At the PET-OMat-S (machine-learned potential) level, tetragonal ZnPbTe2 [No. 115] shows a mean atomic volume of 38.2 Å^3/atom.